First-principles data

With LDA, we obtain for Bi<sub>2</sub>SbS<sub>3</sub> [#156] a lowest optical phonon at the zone centre (negative if imaginary) of 22.24 cm⁻¹.